Crystal; Space group; Case; Functional; Remark; Result; measured
MnP-type PtSi(100); -; 5.6 Å thick layer; DFT (LDA); doubtful: it includes the strain energy of another functional's geometry; surface energy σ 1.8 J m-2; -
NiLiO2; C2/m; -; PET-OMat-S (machine-learned potential); -; volume per atom 9 Å³/atom; -
RhFe; -; (110) film, thickness ~10 Å, Zr replacing the outermost Fe atoms; DFT (LDA); -; "average DOS within approximately ±0.2 eV of the Fermi level 1.059 states/eV per atom; spin polarization near the Fermi level -42.28 %; largest local magnetic moment (spin contribution) 3.098 Bohr magnetons"; -
Ni2PdPtSi3Ge; Pm; -; MACE-MPA-0 (machine-learned potential); -; "G_Hill 67.06 GPa; VRH Young's modulus 176.1 GPa; maximum phonon frequency at Γ (simulation cell) 373.2 cm-1; PtPdNi2Ge4–PtPdNi2Si4 mixing energy (Pm endmembers as reference) -2.518 meV/atom"; -
ZrSi3O8; C2; -; DFT (PBEsol); -; "lattice parameter a 7.476 Å; unit cell dimension b 7.612 Å; lattice parameter c 7.532 Å"; -
HfTiN2; P-6m2; neutral Ti-on-Hf antisite, 36-atom cell, from the pure elements; PET-MAD-S 1.6 (machine-learned potential); -; defect formation enthalpy ΔH_f 0.0 eV; -
Ga4As3N; P-43m; -; DFT (PBEsol); -; lattice parameter a 5.371 Å; -
ordered MoSe0.5Te1.5; P3m1; point defect As_Se, substitution level 1/4; DFT (LDA); doubtful: it includes the strain energy of another functional's geometry; substitution energy 1.1 eV; -
KYAl8; C2/m; (010) surface, 4.3 Å film; DFT (LDA); -; "nearest-neighbor distance averaged over all atoms 2.724 Å; height difference between the highest and lowest nuclei in the film 3.410 Å; min. internuclear distance 2.576 Å"; -
ordered PtGe0.5Si0.5(100); Pmn2_1; 3.6 Å thick layer; DFT (PBE); -; average DOS within approximately ±0.2 eV of the Fermi level 0.504 states/eV per atom; -
Al2NiPt(100); Pmn2_1; 6.2 Å thick layer; DFT (PBE); -; work function Φ 4.7 eV; -
ilmenite-type MgSnO3; R-3; -; DFT (PBEsol); -; static k value 10; MgSnO3 (phase not stated): static permittivity 33 (ceramic, 293 K, at 1 MHz)
AlSc2N3(001); Immm; 18.3 Å thick layer; DFT (PBEsol); -; E_vac − E_VBM 3.4 eV; -
Heusler SnCo2Ti(110); Fm-3m; 6.5 Å thick layer; DFT (PBE); -; surface energy σ 1.6 J m-2; -
InBP2(11-20); P3m1; 3.7 Å thick layer; PBE+D3(BJ); -; EA 4.3 eV; -
MoTiSi2; Pmn2_1; point defect v_Si^0 (next to 3 Mo, 2 Si and 4 Ti), calculated in a cell of 32 atoms; DFT (r2SCAN); -; average DOS within approximately ±0.4 eV of the Fermi level 0.596 states/eV per atom; -
GeSi5; I-4m2; -; DFT (PBEsol); -; formation energy per atom 0.0 eV/atom; -
RuTiZrSr3O9; P3m1; point defect La_Sr (site 2 of 3), 11.1% La-doped; DFT (PBEsol); doubtful: the cell's symmetry or starting geometry may have kept it from a lower structure; mean distance between the dopant and its 12 nearest neighbours 2.761 Å; -
WSeTe; -; Bi substituting for W in a sheet, 1 in 12; hybrid DFT (HSE06); doubtful; EA 4.4 eV; -
ordered AlP0.75As0.25; Amm2; point defect Al_As^0, calculated in a cell of 32 atoms; r2SCAN+D3(BJ); doubtful: the moment doesn't fit the electron count, so bands are partly filled on this k-mesh; "total spin magnetic moment of the cell 1.333 Bohr magnetons; largest local magnetic moment (spin contribution) 0.135 Bohr magnetons"; -
TiSiO4(100); Cmmm; 9.5 Å thick layer; DFT (PBE); -; E_vac − E_VBM 7.5 eV; -
TaTiGe2; Amm2; -; DFT (PBEsol); -; "transverse sound velocity v_t of the polycrystalline aggregate 2.237 km s⁻¹; θ_D^el 296.8 K"; -
K2S; Fm-3m; (111) surface, 4.2 Å film; vdW-DF-cx; doubtful; theoretical min. direct gap 2.763 eV; -
ordered Zr0.5Ti0.5N; P4/mmm; point defect B_N (next to 2 Ti and 4 Zr), substitution level 1/16; DFT (PBE); -; average DOS within approximately ±0.4 eV of the Fermi level 0.417 states/eV per atom; -
α-quartz SiO2(0001); -; 5.4 Å thick layer; DFT (r2SCAN); -; EA 4.4 eV; SiO2 (phase not stated): electron affinity 0.9 eV
FePI; Pmn2_1; point defect v_P^0, calculated in a cell of 24 atoms; DFT (PBEsol); doubtful: the moment doesn't fit the electron count, so bands are partly filled on this k-mesh; "total spin magnetic moment of the cell 0.852 Bohr magnetons; largest local magnetic moment (spin contribution) 0.346 Bohr magnetons"; -
arsenolamprite (As); -; point defect As_i^0, 24-atom supercell, elemental reference states; PBE+D3(BJ); -; defect formation enthalpy ΔH_f 2.2 eV; -
RuZrSr2O6; I4/m; -; DFT (PBEsol); -; "lattice parameter a 5.628 Å; lattice parameter c 8.070 Å; calculated density 6.022 g cm⁻³; nearest-neighbor distance averaged over all atoms 2.108 Å; mean interatomic distance between strontium and its 12 nearest neighbouring atoms 2.834 Å"; -
ZrC; -; (001) film, ~12 Å thick; DFT (PBEsol); -; work function Φ 4.2 eV; -
rhombohedral FeF3; -; point defect O_F, substitution level 1/24; DFT (LDA); not the ground state; substitution energy 2.0 eV; -
Ge5C3; P-43m; -; DFT (PBE); -; "calculated density 5.575 g cm⁻³; nearest-neighbor distance averaged over all atoms 2.107 Å; lattice parameter a 4.917 Å; mean interatomic distance between carbon and its 4 nearest neighbouring atoms 2.080 Å"; -
SnZnSb2(110); I-42d; 8.9 Å thick layer; HSE03; -; E_vac − E_VBM 4.7 eV; -